First-principles data

Cd3Zn3S4Se2 (P3m1); TASK; CBM effective mass: 0.21 m0
MgCdZn2Te4 (Amm2); r2SCAN+D3(BJ); CBM effective mass: 0.13 m0
Rb2CaCdF6 (Fm-3m); r2SCAN+D3(BJ); CBM effective mass: 0.54 m0
La4N2O3 (C2/m); GGA-PBEsol; CBM effective mass: 1.08 m0
Al2BP3 (I-4m2); AM05; CBM effective mass: 0.33 m0
CaBi2SnO6 (R3); HSE; CBM effective mass: 0.83 m0
AgH4MoNSe4 (I-4); rVV10; CBM effective mass: 2.50 m0
InGa2Al2As5 (Imm2); r²SCAN; CBM effective mass: 0.08 m0
Pb4F4I3Br (I4mm); rVV10; CBM effective mass: 0.41 m0
SnSbAsO6 (P312); HSE; CBM effective mass: 0.34 m0
K2Au2Se3S (Amm2); optB88-vdW; CBM effective mass: 0.71 m0
LiCuIn2Te2Se2 (Fmm2); TASK; CBM effective mass: 0.24 m0
Li2BaSrSb2 (P-3m1); GGA-PBEsol; CBM effective mass: 0.35 m0
Cd5MgS4Se2 (Pmm2); r²SCAN; CBM effective mass: 0.16 m0
Na2ScSbS4 (P2/m); GGA-PBEsol; CBM effective mass: 0.83 m0
antiperovskite Rb3OBr; WC; CBM effective mass: 0.30 m0
Pb3SnTe4 (R-3m); HSE (remark: doubtful); CBM effective mass: 0.14 m0
Zn2SeTe (I-42d); LDA+U; CBM effective mass: 0.09 m0
Tl2ThSnS4 (P2/m); vdW-DF-cx; CBM effective mass: 0.35 m0
potassium metagallate (KGaO2) (Pna21); r²SCAN; CBM effective mass: 0.39 m0
Se4I4Br3Cl (P1); r2SCAN+D3(BJ); CBM effective mass: 1.14 m0
RaAl2Br6 (R3); rVV10; CBM effective mass: 1.37 m0
Ba2ZrPdO6 (Fm-3m); r2SCAN+D3(BJ) (remark: doubtful); CBM effective mass: 0.38 m0
Cu3AlGa2S6 (C2/m); GGA-PBEsol (remark: doubtful); CBM effective mass: 0.32 m0
CsLiCdTe2 (I-4m2); WC; CBM effective mass: 0.16 m0
Ge2TeS2Se (Cm); HSE06+D3(BJ); CBM effective mass: 0.46 m0
CdHgC4N4Se2S2 (C2); AM05; CBM effective mass: 1.29 m0
K2CdGeS4 (I-4); DFT-LDA; CBM effective mass: 0.31 m0
RbCaH2F (P4/mmm); DFT-LDA; CBM effective mass: 0.47 m0
In4GaNAs4 (I-4); HSE; CBM effective mass: 0.03 m0
Na2H4O2BrI (Pmm2); rMGGAC; CBM effective mass: 0.40 m0
Na2CdSiSe2Te2 (C2); GGA-PBEsol; CBM effective mass: 0.15 m0